Simulation summary

Calculations on ordered Cs0.375Na0.625Te (Cm, No. 8) with SG4 (remark: doubtful: the cell and its end members may not have kept one structure) yield a ΔH_mix relative to NaTe (Pbam) and CsTe (Pbam) of 34.53 meV/atom.